| formula | space group | system | observed | functional | remark | result |
|---|---|---|---|---|---|---|
| bismuth orthoborate | P2_1/c | As(Bi), on 1 of 8 sublattice sites | - | r2SCAN+D3(BJ)-ATM | doubtful: the cell isn't fully relaxed | calculated max. energy gap near EF 3.790 eV; calculated HOMO-LUMO energy gap ΔEHL 3.790 eV |
| Sr8AuAs5 | I-4 | La substituting for Sr (site 2 of 2), 1 in 16 | - | r2SCAN0 | doubtful | calculated max. energy gap near EF 1.048 eV |
| Sn2PtS5Se | - | neutral V(Sn) (next to 5 S and 1 Se) in a sheet, 27-site supercell | - | DFT-HSE06 | - | calculated max. energy gap near EF 1.239 eV; calculated HOMO-LUMO energy gap ΔEHL 1.239 eV |
| AgCoCl3 | - | neutral Co vacancy in a sheet, 20-atom cell | - | HSEsol | not the ground state | calculated max. energy gap near EF 2.304 eV; calculated HOMO-LUMO energy gap ΔEHL 0.314 eV; total spin magnetic moment of the cell 11 μB; largest local spin magnetic moment μ_spin 2.735 μB |
| LiAuP2 | C2/m | Cd(Au), on 1 of 12 sublattice sites | - | AK13 | - | calculated max. energy gap near EF 0.998 eV; calculated HOMO-LUMO energy gap ΔEHL 0.000 eV |
| In2GaAl3As6 | P1 | Tl(Al) (site 2 of 3), on 1 of 12 sublattice sites | - | DFT-HSE06 | - | calculated max. energy gap near EF 1.325 eV; calculated HOMO-LUMO energy gap ΔEHL 1.325 eV |
| cubic potassium hexahydridosilicate | Fm-3m | O(H), on 1 of 24 sublattice sites | - | DD-RSH-CAM | - | calculated max. energy gap near EF 3.002 eV; calculated HOMO-LUMO energy gap ΔEHL 1.328 eV; total spin magnetic moment of the cell 1 μB; largest local spin magnetic moment μ_spin 0.129 μB |
| antifluorite dimagnesium carbide | - | Se(Mg), Se doping level: 6.25% | - | DD-r2SCANH | - | calculated max. energy gap near EF 1.077 eV; calculated HOMO-LUMO energy gap ΔEHL 1.077 eV |
| akimotoite (MgSiO3) | R-3 | Br substituting for O, 4.17% Br | undoped MgSiO3 (enstatite, Pbca): band gap = 8.8 eV (300 K, normal-incidence specular reflectance) | WC | - | calculated max. energy gap near EF 3.680 eV; calculated HOMO-LUMO energy gap ΔEHL 0.491 eV |
| Ge4SSe3 | - | Ga(Ge) (site 3 of 4) in a sheet, on 1 of 16 sublattice sites | - | DFT-HSE06 | - | calculated max. energy gap near EF 0.574 eV; largest local spin magnetic moment μ_spin 0.240 μB |
| BaScCuSe3 | P2_1/m | Br(Se) (next to 1 Cu and 2 Sc), on 1 of 12 sublattice sites | - | DFT-HSE06 | - | calculated max. energy gap near EF 0.968 eV; calculated HOMO-LUMO energy gap ΔEHL 0.000 eV |
| YTiSi2O7 | C2 | neutral V(O) (site 4 of 4), 33-site supercell | - | DFT-HSE06 | - | calculated max. energy gap near EF 3.030 eV; calculated HOMO-LUMO energy gap ΔEHL 3.030 eV; total spin magnetic moment of the cell 3 μB; largest local spin magnetic moment μ_spin 0.783 μB |